First-principles data

Q: What does DFT-HSE06 give for a Si vacancy near the interface of HfO2/SiO2 on Si0.75Ge0.25(001) strained to Si (3.1 Å into the Si0.75Ge0.25 from interface 4, the lower (001) face of Si0.75Ge0.25 against SiO2, at a site bonded to 2 Ge + 2 Si) (remark: one site in one model; shallow levels aren't counted; a nearby site is lower; a lower state of another sort isn't counted)?
A: The lowest-energy charge state with the Fermi level at the Si₀.₇₅Ge₀.₂₅ valence band edge is 0.00 e and the favored charge state under n-type-limit conditions, E_F = E_C of Si₀.₇₅Ge₀.₂₅ is -2 e.

Task: estimate the HISS result for Au on Si's site with added H near the interface of SiO2 on Si0.75Ge0.25(001) strained to Si (3.6 Å deep in Si₀.₇₅Ge₀.₂₅, measured from interface 1) (remark: one site in one model; shallow levels aren't counted).
Answer: lowest-energy charge state with the Fermi level at the Si₀.₇₅Ge₀.₂₅ valence band edge 0.00 e and favored charge state under n-type-limit conditions, E_F = E_C of Si₀.₇₅Ge₀.₂₅ -2 e